* bare Rh(111), C atom (in C8H10O2Ru; bonded to 3 C and Ru; one of 2 alike) of the adsorbed product of the step Ru(dmbd)(CO)3 → Ru(dmbd)(CO)2* + CO* (dmbd = 2,3-dimethylbutadiene), coverage 1.01 per nm²: r²SCAN ΔSCF on r²SCAN+rVV10 geometries (remark: its lab check passed, but had no case like this; the product may have lower forms; a charge-transfer final state, so the main line may lie higher) core-level C 1s binding energy (from the Fermi level, calibrated to one measured line) 284.44 eV
* the transition state of the gas-phase ligand exchange NbI5 + SiH3N(CH3)2 → Nb(N(CH3)2)I4 + SiH3I, singlet path: ωB97X-D3(BJ) Nb-I distance (breaking bond) 2.85 Å, Nb-I Mayer bond order (breaking bond) 0.73, Si-N distance (breaking bond) 2.13 Å, Si-N Mayer bond order (breaking bond) 0.47, Nb-N distance (forming bond) 2.18 Å, Nb-N Mayer bond order (forming bond) 0.61
* amorphous gallium zinc oxide with an atomic Ga:Zn ratio of 1:2, O atom (bonded to 1 Ga and 3 Zn; 3.56 Å from the defect) at interstitial H (charge +1; as a hydroxyl; nearest metals Zn at 2.5 Å, Zn at 2.7 Å, Zn at 2.8 Å, Ga at 2.8 Å and Ga at 3.1 Å): LAK on r²SCAN geometries (remark: such values missed their lab check; a learned potential made the glass; includes a lasting rearrangement of the glass) quadrupole coupling C_Q of ¹⁷O 1.88 MHz
* adsorbed CH3NCH2 on the Ru/Si-terminated (110) surface of CsCl-type RuSi: optB88-vdW//rev-vdW-DF2 (remark: the same calculation in rev-vdW-DF2 missed its lab check on binding energies) harmonic free energy of adsorption at 10 Pa (200 °C) 0.16 eV, harmonic free energy of adsorption at 10 Pa (300 °C) 0.45 eV, harmonic free energy of adsorption at 10 Pa (400 °C) 0.72 eV
* amorphous HfO2 with 6.7 OH/nm², reaction O-H* + HfCpCl3 → O-Hf(C5H5)Cl2* + HCl (HfCpCl3 = trichloro(cyclopentadienyl)hafnium) at a full inhibitor layer of (dimethylamino)trimethylsilane (bound by SiMe3(NMe2) + H* → SiC3H9* + C2H7N; 2.5 per nm²), 1.19 nm² cell: r²SCAN+rVV10 (remark: not checked against measurements; from a constrained structure, not a true saddle; one patch of a glass that a learned potential made) transition-state energy (relative to the separated reactants) 0.73 eV, activation barrier (from the adsorbed state) 1.48 eV, shift of the transition-state energy by the inhibitor (inhibited less uninhibited surface, each at its best site) 1.93 eV
* the reaction CH3O* → CH3* + O* on Si/Ti-terminated Ti5Si3(0001): harmonic transition-state theory on optB88-vdW//rev-vdW-DF2 (remark: the same calculation in rev-vdW-DF2 missed its lab check on barriers; the program warned about an electronic state) log10 of the forward rate constant in s⁻¹ (200 °C) 4.6, log10 of the forward rate constant in s⁻¹ (300 °C) 6.1, log10 of the forward rate constant in s⁻¹ (400 °C) 7.2
* TaN in P-6m2, H bound to the N vacancy, H next to 6 Ta and 2 N: RPBE on rescaled r²SCAN geometries (remark: not checked against measurements) binding energy of interstitial H to the vacancy (positive if they attract, without zero-point energy) 0.50 eV, binding energy of interstitial H to the vacancy (positive if they attract, with zero-point energy from r2SCAN) 0.71 eV
* InGaZnO4 in P2/m, substitutional Tc on the Ga site, Ga and Zn ordered in rows, charge +2, spin 1, about Cs symmetry, nucleus: Ga with 4 O at 1.85 to 1.90 Å, 3.26 Å from the atom with the most spin: DD-PBE0 on HSE06 geometries quadrupole coupling eQVzz/h of ⁶⁹Ga 9.55 MHz, net spin on the atom (in its Voronoi cell) 0.006 electrons
* a regular Si-O bond near the interface of HfO2/SiO2 on Si0.75Ge0.25(001) strained to Si, 0.5 Å into the amorphous SiO2 from interface 1, the upper (001) face of Si0.75Ge0.25 against SiO2, total charge 0, reaction: Si-O + HF → Si-F + H-O: RPBE (remark: one path at one site in one model; not checked against measurements) energy of the initial state relative to the neutral site alone and HF in the gas 0.26 eV, energy of the transition state relative to the neutral site alone and HF in the gas 1.26 eV, energy of the final state relative to the neutral site alone and HF in the gas 0.85 eV
* gas-phase dissociation CuCl(CNMe)⁻ → CuCl + CNMe⁻ (as loosely held pieces), CNMe: methyl isocyanide: ωB97M-V//ωB97X-D3(BJ) (remark: not checked against measurements) dissociation energy at 0 K 2.84 eV
* elementary step CH3CH(C)NC(CH3)NCH(CH)CH3* + * → CH3CH(CH)NC(CH3)N* + CH3CHC* on Co(0001): optB88-vdW//rev-vdW-DF2 (remark: not checked against measurements) reaction energy (each species adsorbed separately) -0.50 eV
* an isolated pair of neutral Mo and Pt atoms, lowest electronic state found: scalar-relativistic r²SCAN highest occupied orbital energy (0.8 Å apart) -3.43 eV, highest occupied orbital energy (0.9 Å apart) -3.53 eV, highest occupied orbital energy (1 Å apart) -4.01 eV, highest occupied orbital energy (1.1 Å apart) -4.09 eV, highest occupied orbital energy (1.2 Å apart) -4.22 eV, highest occupied orbital energy (1.3 Å apart) -3.97 eV
* β-Si3N4(0001) with surface densities of 6.0 nm⁻² for NH2 and 6.0 nm⁻² for NH, band of the bend of NH bonded to two Si (one mode per cell) at the reacting site after the step N-MoF5* + NH3 → N-MoF4(NH2)* + HF (earlier: MoF6 binds at N-H and loses F as HF; one surface proton had also moved), 1.5 nm² cell: DFT (PBEsol) (remark: not checked against measurements; the product may have lower forms; rough, from few k-points) infrared intensity (per cell, summed over both in-plane directions) 250 km/mol
* gas-phase dissociative ionization e⁻ + SnEt → Sn + C2H5⁺ + 2 e⁻: ωB97M-V//ωB97X-D3(BJ) (remark: not checked against measurements; an atom's spin-orbit lowering may be too small) thermochemical threshold energy at 0 K 10.03 eV
* diamond (C), migration of the Cu interstitial, path: the lowest for long-range travel, charge 0: DFT (PBEsol) migration barrier 0.15 eV
* the reaction NH2* → NH* + H* on Al-terminated RuAl(100): rev-vdW-DF2 (remark: this method missed its lab check) activation barrier from the adsorbed reactant 1.50 eV